Calculated properties

* Al₂As₄In₅P₃ (space group R3m, no. 160), [11̄00]–[0001] shear strain: +6.75%: HSE06 hybrid DFT (remark: without LO-TO splitting) top zone-centre optical mode 438 cm-1